First-principles data

With HSE06+D3(BJ), we obtain for a 2D sheet of In1 Se3 Y1 (P3m1) (3 layers thick) a calculated energy band gap of 0.0 eV.
With GGA-PBEsol, we obtain for Ag3 Na1 O14 Te4 (C2/m) a calculated energy band gap of 0.0 eV.